Calculated properties

Q: What does PBEsol give for Sr$_2$HfGeO$_6$ [#225]?
A: The static dielectric constant is 28.2.

Q: What does PBE give for a neutral oxygen vacancy defect (site 5 of 6) in La$_3$YO$_6$ [#156] (30-atom cell)?
A: The calculated largest eigenvalue gap in the neighborhood of the Fermi level is 2.848 eV and the calculated electronic gap between occupied and empty levels is 0.566 eV.

Q: What does r2SCAN+SOC give for a (101) slab of titanium diantimonide (TiSb$_2$) [#140] (10.8 Å film)?
A: The work function Φ is 4.25 eV.

Q: What does PBEsol give for a (100) slab of ordered Mg$_{0.6}$Zn$_{0.4}$O [#12] (8.7 Å film)?
A: The surface formation energy is 2.62 J/m2.

Task: estimate the HSE06@PBE result for a (11-20) slab of LiNbS$_3$ [#161] (12.6 Å film).
Answer: IP 6.63 eV

Task: estimate the rev-vdW-DF2 result for neutral gallium on the antimony site (next to 3 Al and 1 Ga) in ordered Ga$_{0.5}$Al$_{0.5}$Sb [#160] (28-atom cell, from the pure elements) (remark: doubtful: it includes the strain energy of another functional's geometry).
Answer: ΔE$_f$ 1.62 eV

Q: What does PBEsol give for Ti4Ni4SiGe3 [P-43m]?
A: The electron effective mass m* is 0.86 m_0.

Q: What does B3LYP give for SrCaSi [#62]?
A: The calculated largest eigenvalue gap in the neighborhood of the Fermi level is 1.399 eV and the calculated electronic gap between occupied and empty levels is 1.399 eV.

Q: What does HSE06 give for an atomically thin sheet of platinum disulfide (PtS$_2$) [#164] (1 layer)?
A: The calculated smallest valence-to-conduction band gap at the same k-point is 2.835 eV.

Q: What does PET-OMat-S (machine-learned potential) give for La$_3$FeO$_6$ [#146]?
A: The G$_{VRH}$ is 41.15 GPa, the VRH Young's modulus is 109.7 GPa, the single-crystal elastic constant C11 is 212.0 GPa, the single-crystal elastic constant C12 is 123.8 GPa, the single-crystal elastic constant C13 is 70.41 GPa and the single-crystal elastic constant C33 is 114.9 GPa.

Q: What does PBEsol give for mercury at the potassium position in cubic perovskite potassium magnesium fluoride (1 in 7)?
A: The total spin moment per cell is 1 μ_B and the highest spin moment of any atom is 0.406 μ_B.

Task: estimate the PBEsol result for CoNiSi$_2$ [#4].
Answer: cell volume per atom 10.8 Å^3/atom

Task: estimate the r2SCAN result for platinum at the cobalt position in Ba$_2$CoO$_4$ [#62] (1 in 4) (remark: not the ground state; doubtful: the moment doesn't fit the electron count, so bands are partly filled on this k-mesh).
Answer: total spin moment per cell 15.5 μ_B and highest spin moment of any atom 2.907 μ_B

Task: estimate the LDA result for a (010) slab of Al$_2$In$_2$BP$_5$ [#8] (7.7 Å film).
Answer: IP 5.60 eV

Q: What does LDA give for Mo$_3$SeS$_5$ [#8]?
A: The reciprocal of the direction-averaged inverse hole effective mass is 0.680 m_0.

Task: estimate the r2SCAN+rVV10 result for an atomically thin sheet of NbWSe$_4$.
Answer: DOS within ~0.4 eV of E$_F$ 0.449 states/eV per atom